| Compound | Symmetry | Case | Theory | Result |
|---|---|---|---|---|
| inverse trirutile WV$_{2}$O$_{6}$ | - | Sn dopant on a vanadium site, 1 in 8 | HSE | DOS within ~0.4 eV of E$_{F}$ 0.121 states/eV per atom; spin polarization near the Fermi level 67.32 %; total spin moment per cell 15 Bohr magnetons; maximum site-projected spin moment 1.723 Bohr magnetons |
| ZrPt5As | P4/mmm | Ga substituting for As, 1 in 4 | r²SCAN+D3(BJ) | DOS within ~0.4 eV of E$_{F}$ 0.335 states/eV per atom |
| InAlTe$_{3}$ (indium aluminum telluride) | R3m | Ge dopant on an Al site, 1 in 7 | r²SCAN+rVV10 | DOS within ~0.4 eV of E$_{F}$ 0.294 states/eV per atom |
| Fe-Co compound Fe$_{2}$Co$_{3}$ | P-6m2 | - | rMS-RPBEl | DOS within ~0.4 eV of E$_{F}$ 0.976 states/eV per atom; spin polarization near the Fermi level -66.37 %; maximum site-projected spin moment 2.625 Bohr magnetons |